| Crystal | Symmetry | Method | Remark | Result |
|---|---|---|---|---|
| NaAlSe2 | #164 | r2SCAN meta-GGA | - | reciprocal of the direction-averaged inverse hole effective mass 0.558 m_e |
| Al6P2AsSb3 | #156 | r²SCAN+D3(BJ) | - | reciprocal of the direction-averaged inverse hole effective mass 0.298 m_e |
| CuZn2AlS4 | #82 | TASK | - | reciprocal of the direction-averaged inverse hole effective mass 0.941 m_e |
| LiNbOsSn | F-43m | WC | - | reciprocal of the direction-averaged inverse hole effective mass 0.492 m_e |
| HgZn5S3Se3 | #156 | r2SCAN meta-GGA | - | reciprocal of the direction-averaged inverse hole effective mass 0.386 m_e |
| Rb2KInBr4 | #10 | rMS-RPBEl | doubtful | reciprocal of the direction-averaged inverse hole effective mass 2.930 m_e |
| BeMn3Te4 | #8 | DFT (PBEsol) | - | reciprocal of the direction-averaged inverse hole effective mass 1.256 m_e; Hill shear modulus 12.90 GPa; Young's modulus (Voigt–Reuss–Hill average) 35.13 GPa; maximum spin magnetic moment on a single atom 4.091 μB; Poisson's ratio (Voigt–Reuss–Hill average) 0.362; longitudinal sound speed in the polycrystalline material 3.360 km s⁻¹ |
| GaNbO4 | #109 | DFT (PBEsol) | - | reciprocal of the direction-averaged inverse hole effective mass 1.927 m_e; Hill shear modulus 85.97 GPa; Young's modulus (Voigt–Reuss–Hill average) 227.2 GPa; elastic stiffness constant C11 404.9 GPa; elastic stiffness constant C12 48.42 GPa |
| AuCNS | #160 | HLE17 | - | reciprocal of the direction-averaged inverse hole effective mass 0.758 m_e |
| Al4CS4 | Cmc21 | r²SCAN+rVV10 | - | reciprocal of the direction-averaged inverse hole effective mass 0.846 m_e |
| CsScGeBr3Cl3 | #1 | LAK | doubtful | reciprocal of the direction-averaged inverse hole effective mass 5.335 m_e |
| Ba3SiO | Imma | HLE16 | - | reciprocal of the direction-averaged inverse hole effective mass 0.360 m_e |